Simulation summary

Calculations on Sr2Pt (space group R-3m) with DFT (PBEsol) yield an electrical resistivity of a square nanowire 8 nm wide at 300 K of 54.4 uOhm cm.
Calculations on TiVW4 (space group P4/mmm) with r2SCAN meta-GGA yield a cell volume per atom of 15.4 Å³/atom.
Calculations on SrMg2As2 (space group P-3m1) with r2SCAN meta-GGA yield a me* of 0.39 mₑ.
Calculations on Th3Ga (space group Cmcm) with DFT (PBE) yield a cell volume per atom of 29.6 Å³/atom.
Calculations on Ti3ON (space group R3m) with r2SCAN meta-GGA yield a volumetric mass density of 5.16 g/cm3, a signed distance to the hull of all other phases (positive above) of 55 meV per atom, a crystal binding energy relative to isolated atoms of 6.28 eV atom⁻¹ and a total DOS at the Fermi energy of 0.56 per eV per atom.
With r²SCAN+rVV10, we obtain for Na2LiBaH4F (space group I4/mcm) a highest Γ-point phonon frequency without LO–TO splitting of 1138 cm⁻¹, a dominant Raman peak position (120–400 cm⁻¹ window) of 190 cm⁻¹, a Raman scattering efficiency of the strongest peak in the 120–400 cm⁻¹ range of 12.1 10⁻⁹ per cm and steradian, a Raman efficiency summed over all non-longitudinal modes between 120 and 400 cm⁻¹ of 33.4 10⁻⁹ per cm and steradian and an area of the most intense Raman band in the 120–400 cm⁻¹ range as a percentage of the full-spectrum area of 5 %.
With r²SCAN+rVV10, we obtain for GaTeI (space group Pnnm) a mh* along the heaviest direction of 39.04 mₑ, a separation ΔE between the top valence band and the next lower band at the hole band edge of 0.01 eV, a smallest splitting between the lowest and next conduction bands near the conduction band minimum of 0.00 eV, a smallest energy separation to the next band among states near the valence band maximum of 0.00 eV and an avg. intralayer electron eff. mass of 0.31 mₑ.
Calculations on La2GeF2 (space group P-3m1) with r²SCAN+rVV10 yield a magnetic moment per atom of 0.00 μB/atom.
With r²SCAN+rVV10, we obtain for CsSb3Te2 (space group Cm) a cell volume per atom of 36.5 Å³/atom.
Calculations on Ba2NdGaO5 (space group P21) with r2SCAN meta-GGA yield a volumetric mass density of 6.07 g/cm3 and a signed distance to the hull of all other phases (positive above) of 10 meV per atom.
With r²SCAN+rVV10, we obtain for Tl2Hg2ZnSe4 (space group C2/c) a magnetic moment per atom of 0.00 μB/atom.
Calculations on GeBr4 (space group I-43m) with r²SCAN+rVV10 yield a computed Eg^dir of 3.21 eV.
Calculations on Na2B2O3(OH)2 (space group C2) with r²SCAN, on the structure from r²SCAN, of the electrons alone, at long wavelengths yield a refractive index from the r2SCAN meta-GGA of 1.527 and a birefringence calculated with r²SCAN of 0.162.
With HSE06 hybrid DFT, we obtain for In4SiS4 (space group Cc) a computed band gap of 1.21 eV.
With r²SCAN+rVV10, we obtain for Li3AgMoO5 (space group Cc) a magnetic moment per atom of 0.00 μB/atom.
With r²SCAN+rVV10, from the optical spectrum, we obtain for RbLi4Sb4 (space group Immm) a Drude plasma frequency of 5.23 eV.